* Ba2NbO4 (space group I4/mmm): HSE ΔE_f -2.81 eV atom⁻¹
* Zn3MoO6 (space group R-3): r2SCAN+rVV10 ΔE_f -1.76 eV atom⁻¹